At the r2SCAN meta-GGA level, CaZrAsPO8 (space group Cm, no. 8) shows a P–neighbour distance averaged over the 4 closest atoms of 1.540 Å and an As–neighbour distance averaged over the 4 closest atoms of 1.692 Å.
According to HSE06 hybrid DFT, Ga6P5Sb (space group Cm, no. 8) has a P–neighbour distance averaged over the 4 closest atoms of 2.363 Å.
At the r2SCAN meta-GGA level, Zn2Ge2SbP3 (space group C2) shows a P–neighbour distance averaged over the 4 closest atoms of 2.369 Å and a Sb–neighbour distance averaged over the 4 closest atoms of 2.588 Å.
According to r2SCAN meta-GGA, GaAl3As2P2 (space group Pm) has a P–neighbour distance averaged over the 4 closest atoms of 2.378 Å.